Computed values

r2SCAN+rVV10 run on BaMgAgBi2 (space group I-4m2, no. 119) finished: absorption of a small sphere in water (400 to 700 nm) = 11 μm²/μm³, absorption of a small sphere in water (700 to 1350 nm) = 8.0 μm²/μm³
DFT-r2SCAN run on Zr10CuSn7 (space group P-31m) finished: absorption of a small sphere in water (400 to 700 nm) = 14 μm²/μm³, absorption of a small sphere in water (700 to 1350 nm) = 5.5 μm²/μm³
DFT-r2SCAN run on Mg2Au4Sn (space group C2/m) finished: absorption of a small sphere in water (400 to 700 nm) = 11 μm²/μm³, absorption of a small sphere in water (700 to 1350 nm) = 2.4 μm²/μm³
DFT-r2SCAN run on Mn4Al13Si4 (space group F-43m, no. 216) finished: absorption of a small sphere in water (400 to 700 nm) = 8.9 μm²/μm³, absorption of a small sphere in water (700 to 1350 nm) = 3.8 μm²/μm³
DFT-r2SCAN run on Ti3Nb3Au2 (space group R32, no. 155) finished: absorption of a small sphere in water (400 to 700 nm) = 14 μm²/μm³, absorption of a small sphere in water (700 to 1350 nm) = 2.9 μm²/μm³
DFT-r2SCAN run on Ba2TbReO6 (space group Fm-3m) finished: absorption of a small sphere in water (400 to 700 nm) = 0.27 μm²/μm³, absorption of a small sphere in water (700 to 1350 nm) = 9.9 μm²/μm³
DFT-r2SCAN run on Ba3SrAu4 (space group Im-3m) finished: absorption of a small sphere in water (400 to 700 nm) = 33 μm²/μm³, absorption of a small sphere in water (700 to 1350 nm) = 14 μm²/μm³
DFT-r2SCAN run on Ag3GaAl3 (space group P63/m) finished: absorption of a small sphere in water (400 to 700 nm) = 7.8 μm²/μm³, absorption of a small sphere in water (700 to 1350 nm) = 1.8 μm²/μm³
DFT-r2SCAN run on Zr2PdAu3Al2 (space group P3m1, no. 156) finished: absorption of a small sphere in water (400 to 700 nm) = 11 μm²/μm³, absorption of a small sphere in water (700 to 1350 nm) = 5.9 μm²/μm³
DFT-r2SCAN run on La2Pd4InGe3 (space group P-4m2, no. 115) finished: absorption of a small sphere in water (400 to 700 nm) = 24 μm²/μm³, absorption of a small sphere in water (700 to 1350 nm) = 7.1 μm²/μm³
DFT-r2SCAN run on TaNbMo6 (space group P4/mmm) finished: absorption of a small sphere in water (400 to 700 nm) = 10 μm²/μm³, absorption of a small sphere in water (700 to 1350 nm) = 3.6 μm²/μm³
DFT-r2SCAN run on Sc3Cu4Sn4 (space group Immm, no. 71) finished: absorption of a small sphere in water (400 to 700 nm) = 13 μm²/μm³, absorption of a small sphere in water (700 to 1350 nm) = 4.5 μm²/μm³
DFT-r2SCAN run on HfCu6Ga6 (space group Immm) finished: absorption of a small sphere in water (400 to 700 nm) = 11 μm²/μm³, absorption of a small sphere in water (700 to 1350 nm) = 4.7 μm²/μm³
DFT-r2SCAN run on Ti5Ir6Cu (space group Immm, no. 71) finished: absorption of a small sphere in water (400 to 700 nm) = 7.7 μm²/μm³, absorption of a small sphere in water (700 to 1350 nm) = 3.5 μm²/μm³
DFT-r2SCAN run on Sc2Rh4Ir2C (space group I4/mmm, no. 139) finished: absorption of a small sphere in water (400 to 700 nm) = 11 μm²/μm³, absorption of a small sphere in water (700 to 1350 nm) = 5.5 μm²/μm³
DFT-r2SCAN run on ordered Zr0.5Ti0.5N (space group R-3m, no. 166) finished: absorption of a small sphere in water (400 to 700 nm) = 53 μm²/μm³, absorption of a small sphere in water (700 to 1350 nm) = 1.5 μm²/μm³
DFT-r2SCAN run on Zr3Pd2PtGa3 (space group P-6) finished: absorption of a small sphere in water (400 to 700 nm) = 12 μm²/μm³, absorption of a small sphere in water (700 to 1350 nm) = 3.3 μm²/μm³
DFT-r2SCAN run on Sr2Pd6P3 (space group P-62m, no. 189) finished: absorption of a small sphere in water (400 to 700 nm) = 17 μm²/μm³, absorption of a small sphere in water (700 to 1350 nm) = 5.5 μm²/μm³
DFT-r2SCAN run on Ru2PtGa3 (space group Cmmm, no. 65) finished: absorption of a small sphere in water (400 to 700 nm) = 14 μm²/μm³, absorption of a small sphere in water (700 to 1350 nm) = 7.4 μm²/μm³
DFT-r2SCAN run on CaScAu4Ga2 (space group R-3m, no. 166) finished: absorption of a small sphere in water (400 to 700 nm) = 26 μm²/μm³, absorption of a small sphere in water (700 to 1350 nm) = 2.9 μm²/μm³
DFT-r2SCAN run on Ti2MoZn (space group Fm-3m, no. 225) finished: absorption of a small sphere in water (400 to 700 nm) = 11 μm²/μm³, absorption of a small sphere in water (700 to 1350 nm) = 2.8 μm²/μm³
DFT-r2SCAN run on Ru2Ga (space group I4/mmm, no. 139) finished: absorption of a small sphere in water (400 to 700 nm) = 6.8 μm²/μm³, absorption of a small sphere in water (700 to 1350 nm) = 3.7 μm²/μm³
DFT-r2SCAN run on LaNiPdSbAs (space group P4/nmm, no. 129) finished: absorption of a small sphere in water (400 to 700 nm) = 16 μm²/μm³, absorption of a small sphere in water (700 to 1350 nm) = 7.7 μm²/μm³
DFT-r2SCAN run on Sc3Hf2Zn3 (space group Immm, no. 71) finished: absorption of a small sphere in water (400 to 700 nm) = 15 μm²/μm³, absorption of a small sphere in water (700 to 1350 nm) = 5.9 μm²/μm³